Simulation summary

r2SCAN+rVV10 predicts that the band of the bend of CH bonded to two C and Ru (mixed with the C-C stretch of CH bonded to two C and Ru; the 4th highest in wavenumber of 6 such; 2 modes per cell) at the reacting site after the step O-H* + RuCpEt(CO)2 → O-Ru(C5H5)(CO)2* + C2H6 on α-cristobalite SiO2(101) with 4.9 single silanols per nm² (1.6 nm² cell) (remark: such values missed their lab check in r2SCAN+rVV10; the product may have lower forms) has an intensity-weighted mean harmonic frequency of 1027 cm⁻¹ and an ω_harm (D in place of H) of 786 cm⁻¹.
PBEsol at r2SCAN's lattice predicts that the N_i-N_i associate in GaN (gallium nitride) (charge 0, C1 symmetry, local vibrational mode: the 3rd highest of 7 found about its light atoms) has a harmonic vibrational frequency of 969 cm⁻¹.
r2SCAN+rVV10 predicts that the band of the rock of CH3 bonded to Si (the 3rd highest in wavenumber of 3 such; one mode per cell) at the reacting site after the step SiMe3(NMe2) → SiMe3* + NMe2* on clean β-Si3N4(0001) surface (1.5 nm² surface cell) (remark: such values missed their lab check in r2SCAN+rVV10; the product may have lower forms) has a harmonic frequency of 745 cm⁻¹.
r2SCAN+rVV10 predicts that the band of the rock of CH3 bonded to C (mixed with the C-C stretch of CH3 bonded to C; the lower in wavenumber of 2 such; one mode per cell) at the reacting site before the step O-SiH2(NEt2)* + H2O → O-SiH2(OH)* + HNEt2 (earlier: SiH2(NEt2)2 binds at O-H and loses NEt2 as HNEt2) on amorphous InGaZnO4 surface carrying 6.9 × 10¹⁴ OH/cm² (1.2 nm² surface cell) (remark: such values missed their lab check in r2SCAN+rVV10; one small patch, and a learned potential made the glass) has a harmonic frequency of 1095 cm⁻¹ and an ω_harm (D in place of H) of 917 cm⁻¹.
PBEsol at r2SCAN's lattice predicts that the C_Al-La_Al associate in sapphire (alumina) (charge -2, C1 symmetry, local vibrational mode: the highest of 2) (remark: its lab check passed, but had no case like this) has a harmonic vibrational frequency of 1045 cm⁻¹.
RPBE at r2SCAN's lattice gives La on Hf's site next to N on O's site in HfO2 (Pca21) (charge +2, at a 3-fold site of O, C1 symmetry, local vibrational mode: the only one, mainly a stretch of O-N) (remark: its lab check passed, but had no case like this) a harmonic vibrational frequency of 907 cm⁻¹.
rev-vdW-DF2 predicts that the band of the antisymmetric deformation of GeH3 bonded to Si (4 modes per cell) at the reacting site after the step Ge2H6(g) → GeH3* + GeH3* (at an adatom and the nearest rest atom (bare Si and bare Si)) on adsorbate-free Si(111)-2×2 surface with adatoms (1.5 nm² surface cell) (remark: the product may have lower forms) has an intensity-weighted mean harmonic frequency of 844 cm⁻¹.